Computed values

- HNMe2 adsorbed on hydroxylated monoclinic HfO2(-111), with 2.3 terminal OH, 2.3 bridging OH and 2.3 H2O per nm², molecular adsorption, coverage 0.76 nm⁻²: r2SCAN+rVV10 slab deformation energy 0.27 eV, adsorbate distortion energy 0.04 eV, interaction energy (E_int) of the distorted fragments, adsorbate and surface -1.60 eV, non-local van der Waals contribution to the adsorption energy -0.35 eV
- propene adsorbed on hydroxylated α-Al2O3(0001), with 15.3 bridging OH per nm², molecular adsorption, coverage 0.73 nm⁻²: r2SCAN+rVV10 slab deformation energy 0.01 eV, adsorbate distortion energy 0.00 eV, interaction energy (E_int) of the distorted fragments, adsorbate and surface -0.41 eV, non-local van der Waals contribution to the adsorption energy -0.20 eV
- Ta(NtBu)(NEt2)3 adsorbed on bare Si(100), with buckled dimers (p(2×2)), coverage 0.42 per nm², intact: r2SCAN+rVV10 (remark: at best metastable, as a reacted form is lower in r2SCAN+rVV10) slab deformation energy 0.92 eV, adsorbate distortion energy 3.16 eV, interaction energy (E_int) of the distorted fragments, adsorbate and surface -7.51 eV, non-local van der Waals contribution to the adsorption energy -1.18 eV
- AlMe2(OiPr) adsorbed on β-Si3N4(0001) with 6.0 OH and 6.0 NH per nm², coverage 0.67 per nm², intact: r2SCAN+rVV10 (remark: the surface is metastable, as it has a lower form) slab deformation energy 0.72 eV, adsorbate distortion energy 0.75 eV, interaction energy (E_int) of the distorted fragments, adsorbate and surface -3.19 eV, non-local van der Waals contribution to the adsorption energy -0.47 eV